Computed values

Formula  System  Functional  Remark  Result
O interstitial near the amorphous ZrO2/amorphous Al2O3 interface  4.4 Å inward from interface 2 in amorphous ZrO2, bonded to 2 O + 1 Zr at q = +2 and to 3 Zr at q = -2  HISS  one site in one model; the same calculation in HSE06 missed its lab check  thermodynamic transition level ε(+1/0) relative to the valence band maximum of amorphous ZrO2 1.85 eV
O vacancy decorated with 2 H atoms near the amorphous ZrO2/amorphous SiO2 interface  0.3 Å from interface 1 on the amorphous ZrO2 side  DFT-r2SCAN  one site in one model; the same calculation in HSE06 missed its lab check  thermodynamic transition level ε(+2/0) relative to the valence band maximum of amorphous ZrO2 2.35 eV